C in Fd-3m, primary knock-on carbon atom, PKA coordinated by 4 C, 184-atom supercell, 0 K, recoil direction [-1 -0.52 -0.09], 43° from the direction to a bonded neighbor, impact parameter 0.8 Å with the C atom 2.4 Å ahead, single trajectory, PKA energy 39.1 eV by r2SCAN molecular dynamics -> recoil atom displacement after 271.33 fs 2.09 Å
magnesium oxide MgO in Fm-3m, primary knock-on oxygen atom, PKA coordinated by 6 Mg, 184-atom supercell, 0 K, recoil direction [0.59 -0.85 -1], 46° from the direction to a bonded neighbor, impact parameter 0.8 Å with the Mg atom 3.5 Å ahead, single trajectory, PKA energy 35.7 eV by r2SCAN molecular dynamics -> recoil atom displacement after 27.68 fs 2.99 Å, recoil atom displacement after 42.84 fs 3.08 Å, recoil atom displacement after 62.86 fs 3.09 Å, recoil atom displacement after 93.24 fs 2.93 Å, recoil atom displacement after 139.22 fs 3.08 Å, recoil atom displacement after 211.3 fs 3.03 Å
Si in Fd-3m, recoiling Si atom, bonded to 4 Si, 144-atom cell at 0 K, kicked along [0.72 1 0.27], 24° from pointing at a bonded neighbour, on a line that passes 1.0 Å from the Si atom 2.1 Å ahead, one trajectory after a recoil of 20.6 eV by r2SCAN molecular dynamics -> recoil atom displacement after 37.39 fs 2.44 Å, recoil atom displacement after 54.74 fs 2.82 Å, recoil atom displacement after 85.55 fs 2.80 Å
Ge in Fd-3m, primary knock-on germanium atom, PKA coordinated by 4 Ge, 144-atom supercell, 0 K, recoil direction [0.69 1 -0.38], 54° from the direction to a bonded neighbor, impact parameter 1.3 Å with the Ge atom 4.5 Å ahead, single trajectory, PKA energy 27.1 eV by r2SCAN molecular dynamics -> recoil atom displacement after 5.3 fs 0.45 Å, recoil atom displacement after 8.01 fs 0.67 Å, recoil atom displacement after 12.16 fs 1.01 Å, recoil atom displacement after 17.87 fs 1.45 Å, recoil atom displacement after 26.72 fs 2.12 Å, recoil atom displacement after 39.68 fs 3.00 Å
SiGe in F-43m, recoiling Ge atom, bonded to 4 Si, 144-atom cell at 0 K, kicked along [-0.08 -1 -0.75], 33° from pointing at a bonded neighbour, on a line that passes 0.6 Å from the Ge atom 3.9 Å ahead, one trajectory after a recoil of 17.2 eV by r2SCAN molecular dynamics -> recoil atom displacement after 60.37 fs 2.53 Å, recoil atom displacement after 91.18 fs 2.82 Å, recoil atom displacement after 134.94 fs 2.88 Å, recoil atom displacement after 199.42 fs 2.60 Å, recoil atom displacement after 296.75 fs 0.94 Å, recoil atom displacement after 444.75 fs 1.57 Å
aluminum nitride AlN in P6_3mc, primary knock-on aluminum atom, wurtzite-type, 192-atom supercell at 0 K, one trajectory with recoil energy 29.7 eV, recoil atom 4-fold coordinated by N, moving away from one bonding partner ~3° off their bond axis, 67° from head-on with a bonding partner, polar angle 72° from c, Al atom 4.2 Å along the launch line and 1.3 Å off it by r2SCAN molecular dynamics -> recoil atom displacement after 37.07 fs 3.21 Å, recoil atom displacement after 54.05 fs 3.33 Å, recoil atom displacement after 81.15 fs 3.41 Å, recoil atom displacement after 120.1 fs 3.71 Å, recoil atom displacement after 180.5 fs 3.88 Å, recoil atom displacement after 271.73 fs 3.99 Å
SiC in P6_3mc, primary knock-on carbon atom, 4H, [0.59 -1 0.41 -0.04] PKA from one of the symmetry-inequivalent sites, CN = 4 (Si), 192-atom box, 0 K, E_PKA = 29.7 eV, 34° off a NN direction, impact parameter b = 0.4 Å for C at 3.0 Å downrange, single run by r2SCAN molecular dynamics -> recoil atom displacement after 23.71 fs 2.99 Å, recoil atom displacement after 36.92 fs 3.79 Å, recoil atom displacement after 53.53 fs 3.97 Å, recoil atom displacement after 81.2 fs 4.01 Å, recoil atom displacement after 122.01 fs 3.83 Å, recoil atom displacement after 180.84 fs 4.59 Å